Simulation summary

| formula | symmetry | case | functional | remark | result |
|---|---|---|---|---|---|
| OsTlOCl4 | C2/m | +3% biaxial strain in the (100) plane, other dimensions held | HSE06 | - | density of states within about 0.2 eV of the Fermi level 0.328 states/eV per atom |
| PtCu3 | Cmmm | - | HSE06 | - | density of states within about 0.2 eV of the Fermi level 0.213 states/eV per atom; mean Fermi velocity 10.54 10⁵ m/s |
| Ta4NiCo | I422 | - | PBEsol | - | density of states within about 0.2 eV of the Fermi level 0.936 states/eV per atom |
| IrPtCuAl | Pmmm | - | LDA (VWN) | - | density of states within about 0.2 eV of the Fermi level 0.414 states/eV per atom; mean Fermi velocity 4.138 10⁵ m/s |
| NaAgBr6 | R-3 | - | rev-vdW-DF2 | - | density of states within about 0.2 eV of the Fermi level 0.908 states/eV per atom |
| NiTeSe | Pmn21 | - | PBEsol | - | density of states within about 0.2 eV of the Fermi level 0.546 states/eV per atom; shear modulus (Hill average) 31.96 GPa; Young's modulus (Hill average) 86.47 GPa; Drude plasma energy (mean over directions) 3.773 eV; resistivity times mean free path, ρλ (mean over directions) 17.02 10⁻¹⁶ Ω m²; Poisson's ratio (Hill average) 0.353 |
| Hf2ZnN | P6_3/mmc | - | r²SCAN | - | density of states within about 0.2 eV of the Fermi level 0.367 states/eV per atom |
| MgPt2Ga | I4/mmm | - | PBEsol | - | density of states within about 0.2 eV of the Fermi level 0.207 states/eV per atom; mean Fermi velocity 10.99 10⁵ m/s; shear modulus (Hill average) 61.43 GPa; Young's modulus (Hill average) 164.7 GPa; elastic constant C11 220.3 GPa; elastic constant C12 169.8 GPa |
| Si4C3Ge | P-43m | biaxial ε∥ = +1%, (001) plane | TPSS | - | density of states within about 0.2 eV of the Fermi level 0.135 states/eV per atom |
| Ti4AlN2S | P-6m2 | - | PBEsol | - | density of states within about 0.2 eV of the Fermi level 0.486 states/eV per atom; shear modulus (Hill average) 121.7 GPa; Young's modulus (Hill average) 296.5 GPa; elastic constant C11 312.6 GPa; elastic constant C12 92.26 GPa; elastic constant C13 110.4 GPa |
| Ga5N4 | R-3m | - | vdW-DF3-opt1 | - | density of states within about 0.2 eV of the Fermi level 0.063 states/eV per atom |
| Co3NiMn4 | Im-3m | - | optB88-vdW | - | density of states within about 0.2 eV of the Fermi level 0.795 states/eV per atom; spin polarisation near the Fermi level 61.92 %; largest spin moment on one atom 3.091 μB |
| Pb2TaO4 | I4/mmm | at 2 GPa | HSE12 | - | density of states within about 0.2 eV of the Fermi level 0.340 states/eV per atom |
| Nb3Ru4Ir | I4/mmm | - | HISS | - | density of states within about 0.2 eV of the Fermi level 0.605 states/eV per atom |
| ZrFe2Si2 | I4/mmm | constrained to the GdFe2Si2 lattice | MGGAC | - | density of states within about 0.2 eV of the Fermi level 0.594 states/eV per atom |
| MgTiCuPt | I-4m2 | on the lattice of MgTiIrPt | HISS | - | density of states within about 0.2 eV of the Fermi level 0.425 states/eV per atom; mean Fermi velocity 4.829 10⁵ m/s |
| ScTiCo4 | F-43m | constrained to the ScHfCo4 lattice | r²SCAN+rVV10 | doubtful | density of states within about 0.2 eV of the Fermi level 0.852 states/eV per atom; spin polarisation near the Fermi level -28.84 %; largest spin moment on one atom 1.495 μB |
| W5Mo4 | I4/mmm | biaxial ε∥ = -3%, (100) plane | LDA | - | density of states within about 0.2 eV of the Fermi level 0.559 states/eV per atom |
| HfZrRe4 | F-43m | - | r²SCAN | - | density of states within about 0.2 eV of the Fermi level 1.008 states/eV per atom; Drude plasma energy (mean over directions) 5.651 eV; resistivity times mean free path, ρλ (mean over directions) 7.287 10⁻¹⁶ Ω m² |
| Mo2GeSn | R-3m | - | HSE06 | - | density of states within about 0.2 eV of the Fermi level 0.644 states/eV per atom |
| Hf2C | P-31m | - | PBEsol | - | density of states within about 0.2 eV of the Fermi level 0.833 states/eV per atom |
| Al4N3Sb | Pmm2 | constrained to the Al4N3As lattice | HSE06 | - | density of states within about 0.2 eV of the Fermi level 0.101 states/eV per atom |
| TiRu3 | P6_3/mmc | - | HSE06 | - | density of states within about 0.2 eV of the Fermi level 0.939 states/eV per atom |
| WNb | P2_1/m | constrained to the TaNb lattice | LDA | - | density of states within about 0.2 eV of the Fermi level 0.784 states/eV per atom; mean Fermi velocity 5.424 10⁵ m/s |